Calculated properties

ZrWIr6 (P4/mmm) by DFT-PBEsol => E_f -0.56 eV atom⁻¹
Ba2SrRuSe6 (I4/m) by SevenNet-l3i5 (machine-learned potential) => E_f -1.14 eV atom⁻¹